{"compound": "MgLa₆Ge₂S₁₄", "space_group": "P3", "system": "conduction electrons", "method": "HSE06 + spin-orbit coupling", "Seebeck coefficient at 300 K (doping 1e+21 per cm³) [μV/K]": -34}
{"compound": "Ir₅TiMg₂B₂", "space_group": "P4/mbm", "system": "conduction electrons", "method": "r2SCAN + spin-orbit coupling", "remark": "The undoped crystal's own electrons and holes change the coefficient by 10 μV/K or more up to 10²¹ per cm³ at 300 K, up to 10²¹ at 600 K and up to 10²¹ at 900 K, and the second set's often at heavier doping and lower temperature too. Those values, of which some even have their sign reversed, hang on the overlap, and on giving electrons and holes the same relaxation time. r2SCAN can close a real gap", "Seebeck coefficient at 300 K (doping 1e+18 per cm³) [μV/K]": 7, "Seebeck coefficient at 300 K (doping 1e+19 per cm³) [μV/K]": 7, "Seebeck coefficient at 300 K (doping 1e+20 per cm³) [μV/K]": 7}
{"compound": "ordered SnTe₀.₂Se₀.₈", "space_group": "C2/m", "system": "conduction electrons", "method": "HSE06 + spin-orbit coupling", "Seebeck coefficient at 300 K (doping 1e+21 per cm³) [μV/K]": -32}
{"compound": "SnCdCu₂Te₂S₂", "space_group": "Fmm2", "system": "p-type carriers", "method": "HSE06 + spin-orbit coupling", "Seebeck coefficient at 300 K (doping 1e+18 per cm³) [μV/K]": 414, "Seebeck coefficient at 300 K (doping 1e+19 per cm³) [μV/K]": 230, "Seebeck coefficient at 300 K (doping 1e+20 per cm³) [μV/K]": 102, "Seebeck coefficient at 300 K (doping 1e+21 per cm³) [μV/K]": 58}
{"compound": "SnAs₄Te₇", "space_group": "P3̄m1", "system": "p-type carriers", "method": "HSE06 + spin-orbit coupling", "Seebeck coefficient at 300 K (doping 1e+21 per cm³) [μV/K]": 0}
{"compound": "ordered Sn₀.₅Ge₀.₅Te", "space_group": "Pnma", "system": "p-type carriers", "method": "r2SCAN + spin-orbit coupling", "remark": "The undoped crystal's own electrons and holes change the coefficient by 10 μV/K or more up to 10¹⁸ per cm³ at 300 K, up to 10¹⁹ at 600 K and up to 10²⁰ at 900 K, and the second set's often at heavier doping and lower temperature too. Those values, of which some even have their sign reversed, hang on the gap, and on giving electrons and holes the same relaxation time. r2SCAN usually makes a gap too narrow. HSE06 gives these bands a gap of 0.47 eV", "Seebeck coefficient at 300 K (doping 1e+18 per cm³) [μV/K]": 442, "Seebeck coefficient at 300 K (doping 1e+19 per cm³) [μV/K]": 319, "Seebeck coefficient at 300 K (doping 1e+20 per cm³) [μV/K]": 135, "Seebeck coefficient at 300 K (doping 1e+21 per cm³) [μV/K]": 40}
{"compound": "InSrF₅", "space_group": "C2/c", "system": "p-type carriers", "method": "HSE06 + spin-orbit coupling", "Seebeck coefficient at 300 K (doping 1e+18 per cm³) [μV/K]": 718, "Seebeck coefficient at 300 K (doping 1e+19 per cm³) [μV/K]": 520, "Seebeck coefficient at 300 K (doping 1e+20 per cm³) [μV/K]": 321, "Seebeck coefficient at 300 K (doping 1e+21 per cm³) [μV/K]": 122}
{"compound": "In₄Ba₅Te₄S₇", "space_group": "Imm2", "system": "conduction electrons", "method": "HSE06 + spin-orbit coupling", "Seebeck coefficient at 300 K (doping 1e+18 per cm³) [μV/K]": -319, "Seebeck coefficient at 300 K (doping 1e+19 per cm³) [μV/K]": -142, "Seebeck coefficient at 300 K (doping 1e+20 per cm³) [μV/K]": -50}
{"compound": "TiMgSiO₅", "space_group": "Cc", "system": "conduction electrons", "method": "HSE06 + spin-orbit coupling", "Seebeck coefficient at 300 K (doping 1e+18 per cm³) [μV/K]": -682, "Seebeck coefficient at 300 K (doping 1e+19 per cm³) [μV/K]": -484, "Seebeck coefficient at 300 K (doping 1e+20 per cm³) [μV/K]": -291, "Seebeck coefficient at 300 K (doping 1e+21 per cm³) [μV/K]": -128}
{"compound": "double perovskite InCa₂SbO₆", "system": "p-type carriers", "method": "HSE06 + spin-orbit coupling", "remark": "The holes are so heavy that they may hop rather than move in bands, which the calculation assumes", "Seebeck coefficient at 300 K (doping 1e+18 per cm³) [μV/K]": 749, "Seebeck coefficient at 300 K (doping 1e+19 per cm³) [μV/K]": 550, "Seebeck coefficient at 300 K (doping 1e+20 per cm³) [μV/K]": 354, "Seebeck coefficient at 300 K (doping 1e+21 per cm³) [μV/K]": 175}
{"compound": "ordered Mg₀.₈Cd₀.₂S", "space_group": "P3m1", "system": "conduction electrons", "method": "HSE06 + spin-orbit coupling", "Seebeck coefficient at 300 K (doping 1e+18 per cm³) [μV/K]": -352, "Seebeck coefficient at 300 K (doping 1e+19 per cm³) [μV/K]": -157, "Seebeck coefficient at 300 K (doping 1e+20 per cm³) [μV/K]": -24}
{"compound": "indium monosulfide", "space_group": "P6̄m2", "system": "p-type carriers", "method": "HSE06 + spin-orbit coupling", "Seebeck coefficient at 300 K (doping 1e+21 per cm³) [μV/K]": 29}
{"compound": "Pb₃Li₈", "space_group": "R3̄m", "system": "p-type carriers", "method": "HSE06 + spin-orbit coupling", "Seebeck coefficient at 300 K (doping 1e+21 per cm³) [μV/K]": 3}
{"compound": "Al₂Sr₃Ge₂", "space_group": "Immm", "system": "p-type carriers", "method": "HSE06 + spin-orbit coupling", "Seebeck coefficient at 300 K (doping 1e+21 per cm³) [μV/K]": -6}
{"compound": "Zn₅Rh₈B₄", "space_group": "Cmmm", "system": "conduction electrons", "method": "r2SCAN + spin-orbit coupling", "remark": "The undoped crystal's own electrons and holes change the coefficient by 10 μV/K or more up to 10²¹ per cm³ at 300 K, up to 10²¹ at 600 K and up to 10²¹ at 900 K, and the second set's often at heavier doping and lower temperature too. Those values, of which some even have their sign reversed, hang on the overlap, and on giving electrons and holes the same relaxation time. r2SCAN can close a real gap", "Seebeck coefficient at 300 K (doping 1e+20 per cm³) [μV/K]": 3}
{"compound": "InBiS₂", "space_group": "C2/c", "system": "conduction electrons", "method": "r2SCAN + spin-orbit coupling", "remark": "The undoped crystal's own electrons and holes change the coefficient by 10 μV/K or more up to 10²¹ per cm³ at 300 K, up to 10²¹ at 600 K and up to 10²¹ at 900 K, and the second set's often at heavier doping and lower temperature too. Those values hang on the overlap, and on giving electrons and holes the same relaxation time. r2SCAN can close a real gap. HSE06 gives these bands no gap", "Seebeck coefficient at 300 K (doping 1e+18 per cm³) [μV/K]": -1, "Seebeck coefficient at 300 K (doping 1e+19 per cm³) [μV/K]": -1, "Seebeck coefficient at 300 K (doping 1e+20 per cm³) [μV/K]": -1}